Within r²SCAN, Y6AuSe2S3 in C2/m is found to have a bare intraband plasma frequency ħω_p of 2.44 eV, a minimum unscreened ħω_p over polarizations of 2.10 eV, a ħω of the lowest plasmon of 16.57 eV, a −Re(ε)/Im(ε) at a wavelength of 633 nm of 0.55, a solar-weighted absorptance of an optically thick sample of 46 % and a visible light transmission (VLT) through a 10 nm film of 46 %.
CeGdO2Te in I4mm was studied in r²SCAN, where its electron band mass equals 3.70 mₑ.
Sr3AgZn in P2_1/m was studied in r²SCAN, where its K0 equals 22 GPa.
Within r2SCAN+rVV10, C7H10CuN2O6 in P-1 is found to have an electric field gradient Vzz at Cu of -11.5 ×10²¹ V/m², an electric field gradient asymmetry η at the copper nucleus of 0.10, a Cu NQCC (absolute value) of 61.0 MHz and a highest zero-field quadrupole resonance frequency of the Cu nuclei of 30.6 MHz.
CsCuCo2Cl8 in R-3 was studied in r2SCAN+U+rVV10, where its electric field gradient Vzz at Cs equals 6.67 ×10²¹ V/m², its electric field gradient asymmetry η at the cesium nucleus equals 0.00, its Cs NQCC (absolute value) equals 0.554 MHz, its highest zero-field quadrupole resonance frequency of the Cs nuclei equals 0.119 MHz, its electric field gradient Vzz at Cu equals -0.41 ×10²¹ V/m² and its electric field gradient asymmetry η at the copper nucleus equals 0.00.
Within r2SCAN+U, Rb2LiCrO4 in Fddd is found to have a Li NQCC (absolute value) of 0.064 MHz, a highest zero-field quadrupole resonance frequency of the Li nuclei of 0.032 MHz, an electric field gradient Vzz at Cr of 5.79 ×10²¹ V/m², an electric field gradient asymmetry η at the chromium nucleus of 0.67, a Cr NQCC (absolute value) of 21.0 MHz and a highest zero-field quadrupole resonance frequency of the Cr nuclei of 11.3 MHz.
C14H18BrNO4S in P2_1 was studied in HSE06, where its computed E_gap equals 5.2 eV.
SrHgNpBr6 in P312 was studied in r2SCAN+rVV10 shifted to the HSE06 gap, where its computed offset of the absorption onset above the band gap equals 0.19 eV, its direct absorption onset at α = 10 μm⁻¹ equals 1.19 eV, its direct absorption coefficient at 589 nm equals 0.047 per μm and its theoretical maximum power conversion efficiency of a 0.5 μm thick solar cell from direct absorption equals 15.7 %.
Within r²SCAN, BaZrO3 (barium zirconate) in Imma is found to have an electron band mass of 0.56 mₑ.
Rh2SnSb in P2_1/m was studied in r²SCAN, where its real permittivity ε′ at 633 nm equals 5.0 and its absorptive part ε2 of the complex permittivity for 633 nm light equals 23.
La3Al9Ge2 in Immm was studied in r²SCAN, where its ⟨V_Bader⟩(La) equals 23.1 Å^3, its ⟨V_Bader⟩(Al) equals 19.3 Å^3 and its ⟨V_Bader⟩(Ge) equals 26.3 Å^3.
BaLa2Te3 in P-3m1 was studied in r2SCAN+rVV10, where its cell volume per atom equals 36 Å³/atom.
Sr2Ca3Mg2 in Cmmm was studied in r²SCAN, where its ⟨V_Bader⟩(Sr) equals 38.0 Å^3, its ⟨V_Bader⟩(Ca) equals 29.2 Å^3 and its ⟨V_Bader⟩(Mg) equals 59.5 Å^3.
Within r2SCAN+U+rVV10, V2O2(OH)3 in Cm is found to have a computed E_gap of 1.4 eV.
Ag5Au6In in Immm was studied in r²SCAN, where its real permittivity ε′ at 633 nm equals -15 and its absorptive part ε2 of the complex permittivity for 633 nm light equals 4.4.
Within HSE06, Na3Li2PuO6 in C2/m is found to have a computed direct gap Eg^dir of 3.44 eV.